splitting of chemisorbed SiBr2I2 into adsorbed SiBr2I and an iodine adatom on Si-terminated Mo3Si(110); RPBE//rev-vdW-DF2 (remark: not checked against measurements); reaction energy (each species adsorbed separately): -0.58 eV